Calculated properties

At the r²SCAN+rVV10 level, a free-standing (100) film of 6 cation layers cut from antipolar orthorhombic (Pbca) ZrO2 (indexed on a 10.1 × 5.3 × 5.1 Å cell, with 1 × (3 O replaced by 2 N) on each face per 27 Å² cell) (remark: not checked against measurements) shows a bond length averaged over cation layer 1 as counted from each of the two surfaces of 2.050 Å, a bond length averaged over cation layer 2 as counted from each of the two surfaces of 2.165 Å and a bond length averaged over cation layer 3 as counted from each of the two surfaces of 2.150 Å. At the r²SCAN+rVV10 level, a free-standing (001) slab of polar orthorhombic (Pca21) HfO₂ with 8 cation layers (polar c axis, bare surfaces, positive and negative faces defined by the polarization before relaxation) (remark: not checked against measurements; the film left that phase as it relaxed, and what it became depends on the search) shows a bond length averaged over cation layer 1 counting inward from the face toward which the polarization points of 2.053 Å, a bond length averaged over cation layer 2 counting inward from the face toward which the polarization points of 2.114 Å, a bond length averaged over cation layer 3 counting inward from the face toward which the polarization points of 2.121 Å, a bond length averaged over cation layer 4 counting inward from the face toward which the polarization points of 2.122 Å, a bond length averaged over cation layer 5 counting inward from the face toward which the polarization points of 2.122 Å and a bond length averaged over cation layer 6 counting inward from the face toward which the polarization points of 2.121 Å.